| Formula | Case | Theory | Remark | Segregation energy E_seg relative to the centre of the film (negative if favourable) [eV per La] |
|---|---|---|---|---|
| free-standing Hf₀.₅Zr₀.₅O₂ slab (parent phase: polar orthorhombic Pca21, orientation: (111), cation layers: 6) | polar axis c, Hf and Zr in alternate planes, with 1 × (OH⁻ added on the positive face and H⁺ added on the negative face), doped with 2 La for Hf and 1 O vacancy per 45 Å² cell, dopants in the outermost cation layer at the polarization's negative face | PBEsol on r²SCAN+rVV10 geometries | the same calculation in r2SCAN+rVV10 missed its lab check; the doped film is only metastable with the dopants in the middle | -0.959 |
| a free-standing (111) film of 6 cation layers cut from monoclinic (P21/c) HfO2 | bare, doped with 2 La for Hf and 1 O vacancy per 49 Å² cell, dopants in the outermost cation layer | r²SCAN on r²SCAN+rVV10 geometries | the same calculation in r2SCAN+rVV10 missed its lab check | -1.721 |
| unsupported 6-cation-layer ZrO₂ (101) slab cleaved from the tetragonal P42/nmc phase | (hkl) relative to a 3.6 Å × 3.6 Å × 5.2 Å cell, 1 × 2 in-plane supercell, adsorbate-free, 2 La on Zr sites with 1 V_O per 91 Å² cell, dopants one cation layer below the surface | LDA on r²SCAN+rVV10 geometries | the same calculation in r2SCAN+rVV10 missed its lab check; the doped film is only metastable with the dopants in the middle | -0.613 |
| free-standing TiO₂ in the rutile structure (P42/mnm, (110) slab, thickness = 6 cation layers) | 2×1 cell, bare, 1 La on Ti sites and 1 F on O sites per 38 Å² cell, dopants in the outermost cation layer | one-shot HSE06 on r²SCAN+rVV10 orbitals and geometries | the same calculation in r2SCAN+rVV10 missed its lab check | -1.513 |
| free-standing wz-AlN(101̄0) (bulk space group P6_3mc, thickness of 6 cation layers) | 3×2 lateral cell (92 Å²), no adsorbates, 1 substitutional La at Al sites, dopants in cation layer 1 from the surface | r²SCAN+rVV10 | this method missed its lab check | -4.327 |